{"compound": "Pt3PdGe2Si2", "space_group": "No. 6", "system": "substitutional As on the Si site (next to 1 Pd and 5 Pt), dopant: As, 25%", "method": "SCAN", "density of states within about 0.4 eV of the Fermi level [states/eV per atom]": 0.283}